Calculated properties

Formula & Case & Functional & Remark & Reacting C–Cl bond distance at the saddle point [Å] & Reacting Mo–O bond distance at the saddle point [Å] & Reacting C–O bond distance at the saddle point [Å] & Reacting Mo–Cl bond distance at the saddle point [Å] \\
\hline
amorphous HfO$_{2}$ with 6.7 OH per 100 Å² of surface & reaction O-[C6H11]* + MoCl5 → O-MoCl4* + [C6H11]Cl at a full inhibitor layer of 3-hexyne (bound by hexyne + H* → C6H11*; 2.5 per nm²), less one molecule per cell,, supercell area of 1.19 nm² & r2SCAN+rVV10 & one patch of a glass that a learned potential made & 3.11 & 1.85 & 2.21 & 2.34 \\